First-principles data

formula  symmetry  case  functional  remark  result  lab value
TiCoAl  Cmcm  (110) surface, 10.9 Å film  PBEsol  -  density of states within about 0.2 eV of the Fermi level 0.924 states/eV per atom  -
MnNi3  I4/mmm, No. 139  -  vdW-DF2  not the ground state  density of states within about 0.2 eV of the Fermi level 1.695 states/eV per atom; mean Fermi velocity 1.606 10⁵ m/s; spin polarisation near the Fermi level 7.05 %; largest spin moment on one atom 2.798 μB  MnNi3 (Pm-3m): ordered moment 3.2 μB (for Mn, ordered alloy)
Mo3RuCo2Si3(11-20) slab  P3m1, No. 156  3.9 Å slab  PBEsol  -  density of states within about 0.2 eV of the Fermi level 0.991 states/eV per atom  -
ζ-Ti4N3(11-20) slab  -  5.9 Å slab  HSE06  -  density of states within about 0.2 eV of the Fermi level 0.493 states/eV per atom  -
NiCu4  I4/m  -  HSE06  -  density of states within about 0.2 eV of the Fermi level 0.282 states/eV per atom  -
RhSn4(001) slab  I4_1/acd, No. 142  11.6 Å slab  vdW-DF3-opt2  -  density of states within about 0.2 eV of the Fermi level 0.468 states/eV per atom  -
SrLa4Pt4  -  (100)-oriented slab, roughly 10 angstroms thick, using the ordered phase's crystallographic axes, outermost lanthanum atoms replaced by scandium  HSE06  -  density of states within about 0.2 eV of the Fermi level 0.589 states/eV per atom  -
MnSnSe4  P2/m, No. 10  nanosheet, 2L  rVV10  -  density of states within about 0.2 eV of the Fermi level 0.294 states/eV per atom; spin polarisation near the Fermi level 6.16 %; largest spin moment on one atom 2.936 μB  -
Hf2PSe2  R-3m, No. 166  nanosheet, 3L  r2SCAN+D3(BJ)  -  density of states within about 0.2 eV of the Fermi level 0.295 states/eV per atom  -
YCuSb2  P4/nmm, No. 129  -  HSE06  -  density of states within about 0.2 eV of the Fermi level 0.241 states/eV per atom  -
In5Bi(10-10) slab  R32, No. 155  6.6 Å slab  r2SCAN  doubtful: the cells may differ in a second way, such as a distortion that only some of them made, so their differences needn't come from the stated change  density of states within about 0.2 eV of the Fermi level 0.389 states/eV per atom  -
ferric oxide  R-3c, No. 167  -  PBEsol  -  density of states within about 0.2 eV of the Fermi level 0.799 states/eV per atom; spin polarisation near the Fermi level -98.01 %; largest spin moment on one atom 0.933 μB  ordered moment 5 μB (α, corundum, for Fe, approximate, neutron diffraction)
Hf3ZrS4Te4  Pm, No. 6  nanosheet, 1 monolayer  r2SCAN+D3(BJ)  -  density of states within about 0.2 eV of the Fermi level 0.105 states/eV per atom  -
PdZn3(111) slab  Pm-3m, No. 221  8.8 Å slab  OFR2  -  density of states within about 0.2 eV of the Fermi level 0.460 states/eV per atom  -
Mg6AuGa(100) slab  I4/mmm, No. 139  12.3 Å slab  HSE06  -  density of states within about 0.2 eV of the Fermi level 0.304 states/eV per atom  -
Hf6In2N  P-3m1, No. 164  -  r2SCAN+SOC  -  density of states within about 0.2 eV of the Fermi level 0.821 states/eV per atom  -
Ag3Te2(101) slab  P-42_1m, No. 113  8.3 Å slab  PBEsol  -  density of states within about 0.2 eV of the Fermi level 0.562 states/eV per atom  -
Pd8SbSe2(110) slab  C2/m, No. 12  7.7 Å slab  mTASK  -  density of states within about 0.2 eV of the Fermi level 0.488 states/eV per atom  -
Mg3La3Ir2Au(10-10) slab  P-62m, No. 189  19.6 Å slab  vdW-DF-cx  -  density of states within about 0.2 eV of the Fermi level 0.627 states/eV per atom  -
KRh2P2(101) slab  I4/mmm, No. 139  3.7 Å slab  r2SCAN  -  density of states within about 0.2 eV of the Fermi level 0.878 states/eV per atom  -
LaZn2GaAl  -  (100)-oriented slab, ~10 Å thick ({100} of the parent tetragonal lattice), outermost Al replaced by Sn  r2SCAN  -  density of states within about 0.2 eV of the Fermi level 0.443 states/eV per atom  -
Ti4C3Bi  R-3m, No. 166  -  mBEEF  -  density of states within about 0.2 eV of the Fermi level 0.676 states/eV per atom  -
InSb2Se  R3m  sheet, 3 layers  HSE06+D3(BJ)  -  density of states within about 0.2 eV of the Fermi level 0.332 states/eV per atom  -
Mg4Sc3Ag(110) slab  P4/mmm, No. 123  9.8 Å slab  r2SCAN  -  density of states within about 0.2 eV of the Fermi level 0.965 states/eV per atom  -